DFT results

* InGaZnO4 quenched into the amorphous state at 270 K ps⁻¹, In atom (neighbours O at 2.10, 2.10, 2.13 and 2.14 Å; H at 2.06 Å; nearest metal Zn at 3.05 Å; 2.06 Å from the defect) at interstitial H (charge 0; as H on metal; nearest metals Zn at 1.8 Å, In at 2.1 Å, In at 2.7 Å, Ga at 3.2 Å and In at 3.5 Å): HSE06 on r2SCAN geometries (remark: a learned potential made the glass; the structure isn't a minimum in HSE06; this form is never the stable one in HSE06) net s spin on the atom (in its PAW sphere) -0.013 electrons, net p spin on the atom (in its PAW sphere) 0.006 electrons, net d spin on the atom (in its PAW sphere) 0.019 electrons